Simulation summary

crystal, system, theory, remark, transition level above valence band of amorphous Si3N4 (+1/0) [eV]
missing N atom near the SiO2-on-Si3N4 interface, "distance to interface 1 = 4.6 Å, in a-Si3N4, Si coordination number 3", r²SCAN, one site in one model; not converged with the cell's size; the same calculation in HSE06 missed its lab check, 1.96